Calculated properties

Within DFT-PBE, monoclinic PbSi2N4 (P21/m) is found to have a computed E_gap of 0.99 eV.

Within DFT-r2SCAN, trigonal Sc2TeSe (P3m1) (-0.75% [1-100] uniaxial strain) is found to have a computed E_gap of 0.00 eV.